When orthorhombic FeGa2 in Pmmm is calculated with BLYP, the energy of formation is -0.1 eV per atom.